Computed values

| Compound | Space group | System | Theory | Remark | Result |
|---|---|---|---|---|---|
| ordered HgSe₀.₈Te₀.₂ | No. 160 | - | PET-OMat-S (machine-learned potential) | - | lowest optical-branch frequency at the BZ center (negative for an imaginary mode) 16.53 cm-1 |
| Al₂Ni₃Ca | No. 191 | - | vdW-DF3-opt1 | - | calculated band gap 0.0 eV |
| Ga₃NiPt₂Zr₃ | No. 189 | - | r2SCAN-L | doubtful: it includes the strain energy of another functional's geometry | heat of formation -0.9 eV atom⁻¹ |
| RuP₄ | No. 20 | - | r2SCAN | - | average electron effective mass 0.33 m_0 |
| AlCo₃Zr₂ | No. 166 | - | PET-OMat-S (machine-learned potential) | - | polycrystalline shear modulus in the Voigt-Reuss-Hill approximation 75.70 GPa; isotropic Young's modulus in the Voigt–Reuss–Hill (VRH) scheme 196.1 GPa; elastic constant C11 293.0 GPa; elastic constant C12 74.18 GPa; elastic constant C13 105.8 GPa; elastic constant C33 281.4 GPa |
| VLi₃Se₂Te₂ | No. 35 | - | LDA | - | calculated minimum direct band gap 1.285 eV |
| Al₂InB₂N₅ | No. 44 | - | PBEsol | - | average electron effective mass 0.46 m_0 |
| AgSr₂LiO₄ | No. 123 | - | r2SCAN+rVV10 | doubtful | reciprocal of the direction-averaged inverse hole effective mass 1.681 m_0 |
| WZr₂S₂Se₄ | No. 156 | - | r2SCAN+rVV10 | - | heat of formation -1.2 eV atom⁻¹ |
| rock-salt HfC | No. 225 | +3% equibiaxial strain in (111) | HISS+SOC | - | density of states within about 0.2 eV of the Fermi energy 0.094 states/eV per atom; E(ε) − E(0) 39.47 meV per atom; average in-plane stress (σxx + σyy)/2 (tensile > 0) 16.31 GPa |
| Al₂In₃P₃As₂ | No. 44 | - | HSE06 | - | cell volume per atom 24 Å3/atom |
| PbIn₂CdO₆ | No. 146 | - | SCAN+rVV10 | - | heat of formation -1.5 eV atom⁻¹ |